When Lu2MgSiO6 (space group I4/m, No. 87) is calculated with GGA-PBEsol, the lowest optical phonon at the zone centre (negative if imaginary) is -200.8 cm⁻¹, the mean electronic relative permittivity is 4.342, the long-wavelength refractive index (mean over directions) is 2.084 and the birefringence (extraordinary less ordinary index) is 0.107. When Sr2Se3 (space group I41md, No. 109) (at 2 gigapascals) is calculated with mBEEF, the calculated smallest direct gap is 0.955 eV. We ran r²SCAN on ordered SnSe0.5S1.5 (space group R-3m, No. 166) (+2.4% isotropic strain within the (0001) plane) and found that its lowest optical phonon at the zone centre (negative if imaginary) is 59.31 cm⁻¹. We ran r²SCAN on CdNi4Yb (space group F-43m, No. 216) (-1% isotropic strain within the (111) plane) and found that its volume is 14 Å³/atom. We ran HSE on GaNbO4 (space group C2/m) and found that its calculated band gap is 5.1 eV. We ran r²SCAN on Ti2VSi3 (space group Amm2) (at 8 GPa) and found that its volume is 13 Å³/atom. We ran HSE on RuIrNi2Si8 (space group P4/mmm) and found that its elastic constant C33 is 234.9 GPa, its elastic constant C44 is 86.10 GPa, its Poisson's ratio (Hill average) is 0.379, its longitudinal speed of sound in a polycrystal is 6.170 km/s, its transverse speed of sound in a polycrystal is 2.720 km/s and its elastic Debye temperature is 380.1 K. When CoNiCuAl2 (space group P3m1) is calculated with PET-OMat-S (machine-learned potential), the volume is 13 Å³/atom.